At the PBEsol ΔSCF on HSE06 geometries level, a Ga atom (bonded to 3 N at 1.98 to 2.00 Å; 0.0 Å from the defect's centre; 0.8 Å into the GaN from the interface at the Ga face (0001) of GaN) at a Ga dangling bond (backed by three N) (charge 0; spin moment 1 μB; 0.8 Å into the GaN from the interface at the Ga face (0001) of GaN) in a stack of Al2SiO5 on GaN(0001) (remark: atoms' shifts narrowly missed their lab check; one small model of the interface) shows a ΔEB^initial(Ga 2p) vs. the same atom without the defect of 0.18 eV and a final-state (screening) contribution to the Ga 2p binding energy shift relative to the same atom in the defect-free structure of -0.15 eV.
At the PBEsol ΔSCF on HSE06 geometries level, a Ga atom (bonded to 3 N at 1.96 to 1.97 Å and 1 Ga at 2.85 Å; 1.9 Å from the defect's centre; 3.7 Å into the GaN from the interface) at an N vacancy (charge 0; spin moment 1 μB; 4.4 Å into the GaN from the interface) in a stack of SiO2 on GaN(1-100) (remark: atoms' shifts narrowly missed their lab check; one small model of the interface) shows a ΔEB^initial(Ga 2p) vs. the same atom without the defect of 0.31 eV and a final-state (screening) contribution to the Ga 2p binding energy shift relative to the same atom in the defect-free structure of -0.53 eV.